compound	symmetry	system	method	remark	result	lab value
WMoS4	Cm	-	vdW-DF-cx	doubtful: it includes the strain energy of another functional's geometry	E_form -1.1 eV atom⁻¹	-
Cs2SiAs2	Ibam	neutral antisite As on the Si sublattice, 30 atoms/cell	PBE0@PBE	-	calculated ε(lowest unoccupied) − ε(highest occupied) 1.021 eV; total spin moment m_s of the cell 0.968 μB; highest spin moment of any atom 0.060 μB	-
MgLiBi	F-43m	-	rSCAN	-	mean Fermi velocity ⟨v_F⟩ 6.288 10⁵ m/s	-
ordered Ge0.75Si0.25 (100)	P-4m2	H-terminated 9.9 Å slab	DFT-PBEsol	-	surface energy referenced to the bulk and molecular H2 0.316 J m⁻²	-
S-MgCuAl2 (001)	-	14.2 Å thick film	DFT-r2SCAN	doubtful: it includes the strain energy of another functional's geometry	γ_surf 1.5 J m⁻²	-
B1 cesium iodide (110)	-	5.4 Å thick film	HSE06@PBE	-	ionization potential (IP) 6.1 eV	CsI (Pm-3m): ionisation energy = 6.4 eV (photoemission threshold)
ordered Ge0.5Si0.5O2	C2221	neutral Si vacancy, relative to the pure elements, supercell of 24 atoms	PBEsol+D3	doubtful: it includes the strain energy of another functional's geometry	E_f 14.7 eV	-
Ba2AlAs	-	(010) film, ≈8-Å-thick layer with the outermost Al substituted by In, indices in the ordered crystal's lattice basis	DFT-PBE	-	work function φ 2.9 eV	-